F-terminated α-cristobalite SiO2(101) (4.9 F nm⁻²), etch step (*O)3SiF + CF2(g) → (*O)2SiF-CF2-*O (CF2 inserting into the Si-O back bond), computational cell spanning 1.63 nm² in the surface plane
functional: r2SCAN+rVV10
E_HOMO − E_vac of the slab before reaction: -9.39 eV
E_LUMO (slab, before reaction, vs. vacuum): -2.32 eV
change in surface-normal dipole per cell at the TS vs. the pre-reaction surface (outward positive): 0.14 e Å